a mean-field microkinetic model on r²SCAN+rVV10//rev-vdW-DF2 (worse than guessing on published processes) predicts that thermal ALD of Rh on Rh(211) from Rh(CH2CHCH2)(CO)2, then N2H4 (doses: 10 Pa for 2 s then 100 Pa for 10 s, with 5 s purges) (remark: this model missed its lab check; every site acts as a step edge in the model; the precursor already loosens a ligand as it lands; the model has no sink for the precursor's carbon, so any that stays limits growth; the slab's lower magnetic state isn't used) has an onset temperature of the ALD window in a scan from 50 to 400 °C of 300 °C.
a mean-field microkinetic model on r²SCAN+rVV10//rev-vdW-DF2 (worse than guessing on published processes) gives thermal ALD of Ru on Ru(0001) from Ru(CH2CHCH2)2(cod), then O2, then CH3OH (doses: 10 Pa for 2 s then 100 Pa for 10 s then 100 Pa for 10 s, with 5 s purges, cod: 1,5-cyclooctadiene) (remark: this model missed its lab check; the model has no sink for the precursor's carbon, so any that stays limits growth) an onset temperature of the ALD window in a scan from 50 to 400 °C of 225 °C.